According to DFT (PBEsol), the (010) surface of IrCo5Al6 in Cmmm (6.1 Å film) has a work function of 4.91 eV.
At the PET-OMAD-S (machine-learned potential) level, the tetragonal RuPt₅(101) surface in P4/mmm (slab thickness = 8.0 Å) shows a surface formation energy of 2.21 J/m².
According to DFT (PBEsol), a neutral vacant rhodium site (site 2 of 4) in kingstonite (Rh₃S₄) (periodic cell with 42 atoms) has a mean density of states in a window of roughly ±0.4 eV centred on EF of 0.380 states/eV per atom.
At the EAM (force field) level, MgAg2Cu in I4/mmm shows a lowest optical-branch frequency at the BZ center (negative for an imaginary mode) of 109.6 cm^-1.
According to DFT (r2SCAN), monoclinic BaYLiSe₃ in P2₁/m has a compression modulus of 43 GPa.
According to DFT (LDA), Ga4AlN2P3 in R3m has a mean density of states in a window of roughly ±0.4 eV centred on EF of 0.067 states/eV per atom.
At the DFT (r2SCAN) level, the neutral hydrogen interstitial in orthorhombic V₃Co₁₃ in Amm2 (32-atom cell, V-rich growth conditions) (remark: doubtful: it includes the strain energy of another functional's geometry) shows a formation energy of 0.25 eV.
According to DFT (PBEsol), the rhombohedral HfTaCN(11-20) surface in R-3m (slab thickness = 7.9 Å) has a work function of 3.73 eV.
According to MS1, orthorhombic NbMo₂Pt in Ama2 has a mean density of states in a window of roughly ±0.2 eV centred on EF of 1.112 states/eV per atom.
At the hybrid DFT (HSE06) level, molybdenum on the vanadium site in trigonal BaHfV₂O₈ in P-3m1 (on 1 of 6 sublattice sites) (remark: doubtful: a hybrid seldom loses a moment, so this one has probably kept a false state from its start) shows a theoretical maximum gap around the Fermi energy of 4.591 eV, a theoretical gap between the highest occupied and lowest unoccupied levels of 0.000 eV, a total spin moment ms of the cell of 0.000 Bohr magnetons and a largest local magnetic moment (spin contribution) of 0.000 Bohr magnetons.
At the DFT (PBEsol) level, the orthorhombic NaAlF₄(110) surface in Cmcm (slab thickness = 10.6 Å) shows an E_vac − E_CBM of 1.92 eV.
At the BEEF-vdW level, a neutral vacant calcium site in tetragonal CaNi₂Ga₂ in I4/mmm (25-atom supercell, elemental reference states) (remark: doubtful: it includes the strain energy of another functional's geometry) shows a formation energy of 2.92 eV.
According to hybrid DFT (HSE06), a neutral Rh-on-Au antisite in Nb6RhAu in Pm-3 (32-atom cell) has a mean density of states in a window of roughly ±0.4 eV centred on EF of 0.749 states/eV per atom.
According to DFT (PBEsol), the orthorhombic RuPd₅GeSi₂(110) surface in Amm2 (slab thickness = 3.5 Å) has a surface formation energy of 1.74 J/m².
At the mBEEF level, phosphorus on the oxygen site (site 1 of 3) in monoclinic USeO₅ in P2₁/m (on 1 of 20 sublattice sites) (remark: doubtful: it includes the strain energy of another functional's geometry) shows a substitution energy of 5.01 eV.
According to DFT (r2SCAN), the tetragonal ScCoC₂(100) surface in P4/nmm (slab thickness = 15.0 Å) has a mean nearest-neighbour distance of 1.746 Å, a film thickness measured between the outermost atomic centers of 13.41 Å and a minimum nearest-neighbour distance of 1.335 Å.